DFT results

B1 scandium(III) nitride by derived from r2SCAN and from the RPA on formation and cohesion (on PBEsol's orbitals) -> RPA correction to the DFT formation energy 0.12 eV per atom
half-Heusler LaPtBi (F-43m) by derived from r2SCAN and from the RPA on formation and cohesion (on PBEsol's orbitals) -> RPA correction to the DFT formation energy 0.09 eV per atom